{"compound": "CsRbCa2Bi2", "space_group": "P4mm, no. 99", "system": "neutral missing calcium atom (v(Ca)), calculated in a cell of 24 atoms", "method": "r²SCAN+D4", "total spin magnetic moment of the cell [Bohr magnetons]": 2, "maximum local spin moment [Bohr magnetons]": 0.285}
{"compound": "TiSn3SSe7", "space_group": "P3m1, no. 156", "system": "phosphorus incorporated on the selenium sublattice (P(Se)) (site 4 of 7), site fraction 1/28", "method": "r²SCAN+rVV10", "remark": "doubtful: the moment doesn't fit the electron count, so bands are partly filled on this k-mesh", "total spin magnetic moment of the cell [Bohr magnetons]": 0.827, "maximum local spin moment [Bohr magnetons]": 0.245}